Simulation summary

intermetallic ScCuSn (space group F-43m, #216) by PBEsol -> volume per atom 19.4 Å³ per atom